crystal	symmetry	system	method	remark	result
In3Al3P2As4	P3m1	-1.5% biaxial strain in the (0001) plane	PBEsol	-	hole effective mass mh* harmonically averaged over directions 0.147 m_e; strain energy 4.967 meV per atom; average in-plane stress (σxx + σyy)/2 (tensile > 0) -2.179 GPa
Ca2LuRuO6	C2/m	-	r2SCAN	-	hole effective mass mh* harmonically averaged over directions 2.380 m_e; largest local magnetic moment (spin contribution) 2.086 Bohr magnetons
NaAg3HfTe4	P-43m	-	LDA	-	hole effective mass mh* harmonically averaged over directions 0.518 m_e
C11H12FIN4O3	P1	-	r2SCAN+rVV10	-	hole effective mass mh* harmonically averaged over directions 2.443 m_e
SbTlF6	R-3	-	TM	doubtful	hole effective mass mh* harmonically averaged over directions 7.871 m_e
Mg4Sn3GeAs8	P1	+1% uniaxial deformation along [001]	PBEsol	-	hole effective mass mh* harmonically averaged over directions 0.165 m_e; strain energy 0.419 meV per atom; uniaxial normal stress (compression negative) 0.548 GPa
C2H2BClF3N	P-1	external pressure of 1.5 GPa	HSE06+D3(BJ)	doubtful	hole effective mass mh* harmonically averaged over directions 4.375 m_e
KNbO3	P4mm	+1% biaxial strain in the (110) plane	r2SCAN	doubtful	hole effective mass mh* harmonically averaged over directions 1.510 m_e